First-principles data

Formula  Symmetry  Method  States at the Fermi level per eV per atom of its element (Ti 3d)  States at the Fermi level per eV per atom of its element (W 5d)  States at the Fermi level per eV per atom of its element (B 2p)
TiWB$_4$  Immm, No. 71  DFT-r2SCAN  0.55  0.80  0.099